Computed values

When CuHgInI6 (space group C2) is calculated with r²SCAN+rVV10, the formation energy is -0.4 eV per atom.
We ran r²SCAN+U on PtCoK2F6 (space group P4/m, no. 83) and found that its formation energy is -2.2 eV per atom.
We ran PBE on ZrCoSn (space group P-62m) and found that its formation energy is -0.5 eV per atom.
We ran r²SCAN on TaHfYO6 (space group P-1, no. 2) and found that its formation energy is -3.6 eV per atom.
When MoOF2 (space group Imma, no. 74) is calculated with r²SCAN+U, the formation energy is -2.3 eV per atom.
When Ca3Ba2Sb3As (space group P63/mcm, no. 193) is calculated with r²SCAN, the formation energy is -1.2 eV per atom.
We ran r²SCAN on VZnTlO4 (space group P63, no. 173) and found that its formation energy is -2.0 eV per atom.
When HfK4S4 (space group P-43m, no. 215) is calculated with HSEsol, the formation energy is -1.3 eV per atom.
When In2NiTe4 (space group I4/m, no. 87) is calculated with r²SCAN, the formation energy is -0.3 eV per atom.
When K2RhHfO6 (space group Fm-3m) is calculated with r²SCAN, the formation energy is -1.9 eV per atom.
When Ag2LiSO4 (space group I4/mmm, no. 139) is calculated with r²SCAN+D4, the formation energy is -1.2 eV per atom.
We ran r²SCAN+rVV10 on EuB2OF6 (space group P-1) and found that its formation energy is -3.4 eV per atom.
When YTlTe2 (space group I4/mcm, no. 140) is calculated with r²SCAN, the formation energy is -1.0 eV per atom.
When SrSiB2O6 (space group Cc, no. 9) is calculated with PBE, the formation energy is -2.7 eV per atom.
We ran r²SCAN on CsLiZn2Se3 (space group P2221) and found that its formation energy is -1.1 eV per atom.
When ZrKF5 (space group I-4m2, no. 119) is calculated with r²SCAN, the formation energy is -3.7 eV per atom.